Computed values

Formula; Symmetry; System; Theory; Remark; Result
ruthenium aluminide; Pm-3m; Ga on the Ru site; r²SCAN; -; "defect relaxation volume (216-site supercell) 2.7 Å3; separation between the defect atom and its nearest Al neighbour 2.72 Å; Bader net charge of the gallium atom forming the defect -0.48 e"
4H-silicon carbide; -; complex formed by the C vacancy and F on the C site, energetically preferred configuration in each charge state; r²SCAN; not checked against measurements; "relaxation volume of the defect with charge -1, electron chemical potential at the VBM 4.3 Å3; V_rel (q = -1, EF = CBM) 4.0 Å3; strain derivative of the defect formation energy, dE_f/dε, for biaxial tension in the (001) plane, q = -1, EF at the VBM -75 meV/%; rate of change of the formation energy with uniaxial-stress tensile strain along [100], q = -1, Fermi energy at the valence band edge, lowest value over orientations -107 meV/%; formation energy change per unit tensile strain under [100] uniaxial stress, highest value over orientations, q = -1, EF at the valence band maximum 17 meV/%"
silicon; -; complex formed by the F interstitial and a substitutional Te impurity, energetically preferred configuration in each charge state; r²SCAN; -; V_rel (q = 0) 20.4 Å3
zinc blende GeSi; F-43m; F interstitial, ordered alloy, lowest-energy configuration for each charge state; DD-r2SCAN; not checked against measurements; "relaxation volume of the defect with charge -1, electron chemical potential at the VBM 6.3 Å3; V_rel (q = -1, EF = CBM) 9.0 Å3; strain derivative of the defect formation energy, dE_f/dε, for biaxial tension in the (001) plane, q = -1, EF at the VBM -45 meV/%; rate of change of the formation energy with uniaxial-stress tensile strain along [110], q = -1, Fermi energy at the valence band edge, lowest value over orientations -31 meV/%; formation energy change per unit tensile strain under [110] uniaxial stress, highest value over orientations, q = -1, EF at the valence band maximum -12 meV/%"